At the DFT (LDA) level, substitutional Ge on the Ga site (site 2 of 5) in monoclinic ordered GaP0.8As0.2 in Cm, monoclinic (1 in 15) shows a computed widest gap near the Fermi level of 0.711 eV and a computed gap between filled and empty levels of 0.000 eV. Experiment gives undoped GaP0.8As0.2 (alloy, F-43m) a band gap of 2.06 eV (polycrystal, indirect, photovoltaic and luminescence).

At the DFT (LDA) level, GaSb (gallium antimonide) shows a volume of 27.8 Å³/atom.

According to SCAN, the (11-20) facet of rhombohedral ordered Sc0.5Al0.5N in R-3m, rhombohedral (7.6 Å film) (remark: doubtful: it includes the strain energy of another functional's geometry) has a surface energy of 2.90 J/m2.

At the DFT-PBEsol level, the (010) facet of orthorhombic vanadium pentoxide in Pmmn, orthorhombic (11.6 Å film) shows an ionization energy of 6.66 eV.

At the DFT-PBEsol level, the (10-10) facet of hcp hafnium in P63/mmc, hexagonal (8.2 Å film) shows a mean distance to the nearest neighbour of 3.038 Å, a distance between the film's outermost nuclei of 6.182 Å and a shortest distance between two atoms of 3.036 Å.

According to WC, the (0001) facet of hexagonal HfC (hafnium carbide) in P63/mmc, hexagonal (4.6 Å film) (remark: doubtful: it includes the strain energy of another functional's geometry) has a surface energy of 1.76 J/m2. Experiment gives HfC (phase not stated) a mean surface energy of 1.825 J/m² (1773 K, multiphase equilibrium).

According to MACE-MPA-0+D3(BJ) (machine-learned potential), monoclinic ordered GaSe0.75S0.25 in Cm, monoclinic has a shear modulus (Hill average) of 20.36 GPa, a Young's modulus (Hill average) of 51.54 GPa and a Poisson's ratio (Hill average) of 0.266.

According to DFT-PBEsol, the (11-20) facet of rhombohedral Li2NbBiO6 in R-3, rhombohedral (7.8 Å film) has a surface energy of 1.09 J/m2.

At the DFT-PBEsol level, a (100) film of MnP (about 10 Å thick, with As for the outermost P) shows a net moment of 0.89 μB/atom.

At the PET-OMat-S (machine-learned potential) level, trigonal GaVGe2 in P3m1, trigonal (remark: without LO-TO splitting) shows a top optical phonon of 303 cm-1.

According to DFT-PBEsol, the (100) facet of D022 TaGa3 (5.7 Å film) has a surface energy of 1.77 J/m2.

According to HSE06@PBE, hexagonal ordered Mg0.5Zn0.5Se in P63mc, hexagonal has a computed band gap of 2.49 eV.